DFT results

Calculations on α-quartz SiO2(10-10) with 7.6 vicinal silanols per nm², after replacing 7.6 OH per nm² by F (1.31 nm² cell) with r2SCAN+rVV10 (remark: from a provisional projection) yield a mean F-Si ICOHP (added F bonded to 1 Si) of -9.25 eV and a mean F-Si bond order ICOBI (added F bonded to 1 Si) of 0.69.